DFT results

| Formula | Symmetry | Method | E_f [eV/atom] |
|---|---|---|---|
| VMnAs2 | #26 | r2SCAN | -0.52 |
| SbAsO3 | #146 | r2SCAN+rVV10 | -1.29 |
| Ba2InTaO6 | #123 | r2SCAN+rVV10 | -2.98 |
| CaLuAlO4 | #7 | r2SCAN | -3.47 |
| Na2Cu4S3 | #12 | HSE06 | -0.65 |
| Sr7Co2O10 | #44 | r2SCAN+U | -2.57 |
| cubic perovskite CsCaF3 | #221 | PBE | -3.46 |
| NaCoSnO4 | P3 | r2SCAN | -1.63 |